When Bi2WTe5 (space group R-3m) is calculated with r2SCAN+rVV10 (remark: the magnetic order is undecided), the largest atom-resolved magnetic moment is 1.88 μB, the magnetization is 0.10 T, the modulus of the electron spin polarization P(EF) is 65 % and the min(E_non-FM) − EFM is 0.0 meV per magnetic atom.

When Cr2 Sn1 Te5 (space group C2/m) is calculated with r2SCAN+rVV10 (remark: the magnetic order is undecided), the largest atom-resolved magnetic moment is 3.24 μB, the magnetization is 0.00 T, the modulus of the electron spin polarization P(EF) is 0.00 % and the min(E_non-FM) − EFM is -3 meV per magnetic atom.

We ran r2SCAN+U on Mn1 Nd1 O6 Ru1 Sr1 (space group P2_1) (remark: 4f moments left out) and found that its largest atom-resolved magnetic moment is 3.36 μB, its magnetization is 0.19 T, its modulus of the electron spin polarization P(EF) is 100 % and its min(E_non-FM) − EFM is 5 meV per magnetic atom.

We ran DFT (r2SCAN) on cubic SrVO3 (space group Pm-3m) and found that its largest atom-resolved magnetic moment is 0.82 μB, its magnetization is 0.21 T, its modulus of the electron spin polarization P(EF) is 99 % and its min(E_non-FM) − EFM is 4 meV per magnetic atom.

We ran DFT (r2SCAN) on Mg2TaO4 (space group I41/amd) (remark: the magnetic order is undecided) and found that its largest atom-resolved magnetic moment is 0.28 μB and its magnetization is 0.00 T.

When Co2 Ge1 S4 (space group I-4) is calculated with DFT (r2SCAN), the largest atom-resolved magnetic moment is 2.21 μB, the magnetization is 0.00 T and the min(E_non-FM) − EFM is -122 meV per magnetic atom.

We ran r2SCAN+rVV10 on LaCr3As3 (space group P21/m) and found that its largest atom-resolved magnetic moment is 2.91 μB, its magnetization is 0.00 T, its modulus of the electron spin polarization P(EF) is 0.00 % and its min(E_non-FM) − EFM is -286 meV per magnetic atom.

We ran DFT (r2SCAN) on CuP2O6 (space group C2/c) (remark: the magnetic order is undecided) and found that its largest atom-resolved magnetic moment is 0.76 μB, its magnetization is 0.00 T and its min(E_non-FM) − EFM is -4 meV per magnetic atom.

We ran DFT (r2SCAN) on BaCrMoTe4 (space group P-1) (remark: the magnetic order is undecided) and found that its largest atom-resolved magnetic moment is 3.57 μB, its magnetization is 0.19 T, its modulus of the electron spin polarization P(EF) is 59 % and its min(E_non-FM) − EFM is 0.0 meV per magnetic atom.

When Cr1 Hf1 Sn2 (space group Cmmm) is calculated with DFT (r2SCAN), the largest atom-resolved magnetic moment is 3.02 μB, the magnetization is 0.00 T, the modulus of the electron spin polarization P(EF) is 0.00 % and the min(E_non-FM) − EFM is -186 meV per magnetic atom.

When NiWSiO6 (space group Cc) is calculated with r2SCAN+U, the largest atom-resolved magnetic moment is 1.71 μB, the magnetization is 0.00 T and the min(E_non-FM) − EFM is -1 meV per magnetic atom.

When ZnRh2O5 (space group Pmn21) is calculated with DFT (r2SCAN) (remark: the magnetic order is undecided), the largest atom-resolved magnetic moment is 0.43 μB, the magnetization is 0.05 T, the modulus of the electron spin polarization P(EF) is 4 % and the min(E_non-FM) − EFM is -1 meV per magnetic atom.

We ran r2SCAN+U on Mn2WO5 (space group P-1) and found that its largest atom-resolved magnetic moment is 4.13 μB, its magnetization is 0.00 T and its min(E_non-FM) − EFM is -13.5 meV per magnetic atom.

When Mo2 O6 Sr1 (space group Pnma) is calculated with DFT (r2SCAN), the largest atom-resolved magnetic moment is 0.47 μB, the magnetization is 0.00 T, the modulus of the electron spin polarization P(EF) is 0.00 % and the min(E_non-FM) − EFM is -9 meV per magnetic atom.

We ran DFT (r2SCAN) on Hf2 Mo1 Sb2 V1 (space group P-4m2) and found that its largest atom-resolved magnetic moment is 1.45 μB, its magnetization is 0.00 T, its modulus of the electron spin polarization P(EF) is 0.00 % and its min(E_non-FM) − EFM is -36 meV per magnetic atom.

When Co6 Sc1 Ta1 (space group Fm-3m) is calculated with DFT (r2SCAN), the largest atom-resolved magnetic moment is 1.22 μB, the magnetization is 0.67 T and the modulus of the electron spin polarization P(EF) is 93 %.